{"compound": "InGa3Te3Se", "space_group": "P3m1", "system": "Hg substituting for Ga (site 1 of 3), 1 in 12", "method": "B3PW91", "calculated width of the largest electronic gap close to E_F [eV]": 0.614, "calculated HOMO-LUMO energy gap ΔE_HL [eV]": 0.000}
{"compound": "SnGe5", "space_group": "P21", "method": "HSE06", "calculated width of the largest electronic gap close to E_F [eV]": 0.645, "calculated HOMO-LUMO energy gap ΔE_HL [eV]": 0.645}